First-principles data

Calculations on a surface Ta atom (bonded to H and 10 Ta, and to C of the adsorbate; 0.1 Å above the adsorbate-free surface's top heavy atom; one of 3 alike) beside the adsorbed product of the step Et* → CH2=CH2* + H* (earlier: Et is adsorbed alone) on uncovered (110) face of tantalum (adsorbate coverage of 0.81 per nm²) with r2SCAN ΔSCF on r2SCAN+rVV10 geometries (remark: the product may have lower forms) yield a Ta 4f7/2 core-level binding energy (CLBE, Fermi-level reference, aligned to one measured peak) of 22.16 eV, a binding energy offset of the tantalum 4f7/2 photoemission peak from the substrate's own peak of 0.60 eV, a Ta 4f7/2 CLS in the initial-state approximation, relative to the substrate peak of 0.65 eV and a core-hole screening contribution to the Ta 4f7/2 BE shift relative to the substrate signal of -0.05 eV.